crystal; space group; method; density of states within about 0.2 eV of the Fermi energy [states/eV per atom]; DOS spin polarization near EF [%]; largest atomic spin magnetic moment [μ_B]
rhombohedral Co3Pt2Fe3; R-3m; hybrid DFT (HSE06); 0.367; -34.57; 3.446